First-principles data

α-cristobalite SiO2(101) with 4.9 single silanols per nm², reaction O-SiH2(NMe2)* + H2O → O-SiH2(OH)* + HNMe2 (co-reactant's ligand exchange; following O-H* + SiH2(NMe2)2 → O-SiH2(NMe2)* + HNMe2; the grafted Si is bonded to one O of the surface), 1.63 nm² cell by transition-state theory on HSE06-D3(BJ)//r2SCAN+rVV10 (remark: r2SCAN+rVV10 missed its lab check on barriers) -> log10 of the pseudo-first-order rate constant (s⁻¹) for reaction of a free site with the gas at 1 Torr and 100 °C 0.0, log10 of the pseudo-first-order rate constant (s⁻¹) for reaction of a free site with the gas at 1 Torr and 200 °C 0.1, log10 of the pseudo-first-order rate constant (s⁻¹) for reaction of a free site with the gas at 1 Torr and 300 °C 0.2, log10 of the pseudo-first-order rate constant (s⁻¹) for reaction of a free site with the gas at 1 Torr and 400 °C 0.3, common logarithm of the rate coefficient in s⁻¹ for reaction from the adsorbed state at T = 100 °C 2.4, common logarithm of the rate coefficient in s⁻¹ for reaction from the adsorbed state at T = 200 °C 4.3